Simulation summary

crystal & symmetry & functional & result \\
\hline
CdPt5Sb & P4/mmm & HSE12 & elastic stiffness coefficient c33 252.7 GPa; elastic stiffness coefficient c44 83.10 GPa; isotropic Poisson ratio (VRH) 0.353; longitudinal wave velocity of the polycrystalline aggregate 4.114 km s⁻¹; polycrystalline shear wave velocity 1.959 km s⁻¹; elastic Debye temperature θD 254.0 K \\
ZrVGe & P4/nmm & HSE06 & elastic stiffness coefficient c33 327.4 GPa; elastic stiffness coefficient c44 103.2 GPa; isotropic Poisson ratio (VRH) 0.273 \\
Pt2AgCu5 & P4/mmm, #123 & PBEsol & elastic stiffness coefficient c33 214.5 GPa; elastic stiffness coefficient c44 93.15 GPa; isotropic Poisson ratio (VRH) 0.358; longitudinal wave velocity of the polycrystalline aggregate 4.545 km s⁻¹; polycrystalline shear wave velocity 2.140 km s⁻¹; elastic Debye temperature θD 305.2 K \\
Ga2SbSe4 & I4/m, #87 & PBEsol & elastic stiffness coefficient c33 81.25 GPa; elastic stiffness coefficient c44 8.34 GPa; isotropic Poisson ratio (VRH) 0.247; longitudinal wave velocity of the polycrystalline aggregate 2.816 km s⁻¹; polycrystalline shear wave velocity 1.632 km s⁻¹; elastic Debye temperature θD 184.4 K \\
LuSc3N4 & P-6m2, #187 & PBEsol & elastic stiffness coefficient c33 373.8 GPa; elastic stiffness coefficient c44 127.7 GPa; isotropic Poisson ratio (VRH) 0.319 \\
Ga3AlAs3Bi & R3m, #160 & PBEsol & elastic stiffness coefficient c33 113.7 GPa; elastic stiffness coefficient c44 27.72 GPa; isotropic Poisson ratio (VRH) 0.281; longitudinal wave velocity of the polycrystalline aggregate 4.247 km s⁻¹; polycrystalline shear wave velocity 2.344 km s⁻¹; elastic Debye temperature θD 266.6 K \\
VW4 & R-3m & PBEsol & elastic stiffness coefficient c33 466.6 GPa; elastic stiffness coefficient c44 145.1 GPa; polarization-averaged intraband plasma energy 6.955 eV; in-plane Drude plasma frequency 7.081 eV; c-axis unscreened plasma energy 6.698 eV; direction-averaged resistivity scaling figure of merit (ρ0λ) 8.850 10⁻¹⁶ Ω m² \\
Zr3Pt2PdZn3 & P-62m, #189 & PBEsol & elastic stiffness coefficient c33 148.3 GPa; elastic stiffness coefficient c44 70.76 GPa; isotropic Poisson ratio (VRH) 0.375; longitudinal wave velocity of the polycrystalline aggregate 4.453 km s⁻¹; polycrystalline shear wave velocity 1.992 km s⁻¹; elastic Debye temperature θD 260.6 K \\